Calculated properties

CdSb2O6 (P-31m) was studied in r2SCAN shifted to the HSE06 gap, where its direct absorption edge (α = 1 μm⁻¹) equals 3.88 eV, its calculated offset of the absorption onset above the band gap equals 0.34 eV, its direct absorption edge (α = 10 μm⁻¹) equals 5.08 eV, its direct optical absorption coefficient α at λ = 589 nm equals 0.00 per μm and its ideal solar conversion efficiency of a 0.5 micron thick PV cell without phonon-assisted absorption equals 0.1 %.